VNi₈ (space group I4/mmm); GGA-PBEsol; vt (polycrystal): 3.380 km/s; Debye temperature from elastic constants: 513.7 K
AgAu₃Sn₄Sb₄ (space group P-43m); MACE-MPA-0 (machine-learned potential); vt (polycrystal): 0.643 km/s; Debye temperature from elastic constants: 72.89 K
BeZn₃Te₃S (space group R3m); PET-MAD-S 1.6 (machine-learned potential); vt (polycrystal): 2.415 km/s; Debye temperature from elastic constants: 275.0 K
HfTi3N4Se2 (space group Cm); PET-OMat-S (machine-learned potential); vt (polycrystal): 3.433 km/s; Debye temperature from elastic constants: 476.2 K
Ga3PAsSb (space group Cmc21); GGA-PBEsol; vt (polycrystal): 2.798 km/s; Debye temperature from elastic constants: 322.6 K
NaAgGa2Te4 (space group I-4); GGA-PBEsol; vt (polycrystal): 1.252 km/s; Debye temperature from elastic constants: 133.4 K
Cd₃HgSSe₃ (space group Amm2); MACE-MPA-0 (machine-learned potential); vt (polycrystal): 1.524 km/s; Debye temperature from elastic constants: 165.2 K
YSc2Hf3CN5 (space group Cm); PET-OMAD-S (machine-learned potential); vt (polycrystal): 4.180 km/s; Debye temperature from elastic constants: 601.9 K
Ba₂CaB₂Se₂S₄ (space group P-1); PET-OMAD-S (machine-learned potential); vt (polycrystal): 2.112 km/s; Debye temperature from elastic constants: 242.2 K
La₅Lu₃Si₈O₂₈ (space group P1); GGA-PBEsol; vt (polycrystal): 2.809 km/s; Debye temperature from elastic constants: 401.4 K
Ti₂TaNbSe₈ (space group Cm); PET-OMAD-S (machine-learned potential); vt (polycrystal): 2.214 km/s; Debye temperature from elastic constants: 253.6 K
Lu2S2Te (space group Immm); GGA-PBEsol; vt (polycrystal): 2.062 km/s; Debye temperature from elastic constants: 227.2 K
Y₄Ga₂Sn₃Ge (space group Cm); MACE-MPA-0 (machine-learned potential); vt (polycrystal): 2.299 km/s; Debye temperature from elastic constants: 261.0 K
Ta8V3Mo (space group I4mm); MACE-MPA-0 (machine-learned potential); vt (polycrystal): 1.770 km/s; Debye temperature from elastic constants: 232.7 K
Ba2Ge2As3P (space group C2); MACE-MPA-0 (machine-learned potential); vt (polycrystal): 1.691 km/s; Debye temperature from elastic constants: 185.6 K
Cd₃HgSe₂S₂ (space group Amm2); Stillinger-Weber (force field); vt (polycrystal): 2.307 km/s; Debye temperature from elastic constants: 256.8 K